r2SCAN+rVV10 predicts that a wurtzite-type Zn0.67Mg0.33O(0001) capacitor with Al-terminated IrAl(001) electrodes at zero bias (8 cation planes thick, ordered alloy with zigzag chains of the rarer cation, CsCl-type IrAl strained to fit the film, single domain, at the interface that the polarization points away from) (remark: not checked against measurements; the electrode is strained by up to 6.2%; an interface reacted) has a density of atomic contacts across the interface between film-side O and electrode-side Al of 11.0 per nm², a min. contact length (film O to electrode Al) of 1.77 angstrom, a mean contact distance d(O_film–Al_electrode) of 1.79 angstrom, a density of atomic contacts across the interface between film-side Zn and electrode-side Al of 1.2 per nm², a min. contact length (film Zn to electrode Al) of 2.53 angstrom and a mean contact distance d(Zn_film–Al_electrode) of 2.53 angstrom.

r2SCAN+rVV10 predicts that the Al(001)/P4mm-BaTiO3(001)/Al(001) junction in short circuit (17 cation planes thick, ending in BaO, fcc Al strained to fit the film, started as one domain, polarity named as it started, at the interface that the polarization points away from) (remark: not checked against measurements; the film split into two opposed domains, so its polarization and field are only means; an electrode reconstructed) has a density of atomic contacts across the interface between film-side O and electrode-side Al of 6.4 per nm², a min. contact length (film O to electrode Al) of 1.78 angstrom, a mean contact distance d(O_film–Al_electrode) of 1.78 angstrom, a density of atomic contacts across the interface between film-side Ba and electrode-side Al of 31.8 per nm², a min. contact length (film Ba to electrode Al) of 3.31 angstrom and a mean contact distance d(Ba_film–Al_electrode) of 3.56 angstrom.